DFT results

Formula, Space group, Case, Theory, Lattice parameter a [Å], b [Å], c-axis lattice parameter [Å], Density [g/cm³], Mean nearest-neighbour distance [Å], Shortest B–neighbor distance in the first coordination shell [Å]
B2 Ba1 Mg1 S6 Sr1, "Cm, No. 8", ε_biax = -2% in the (100) plane, r2SCAN, 11.33, 6.276, 7.426, 3.273, 2.110, 1.799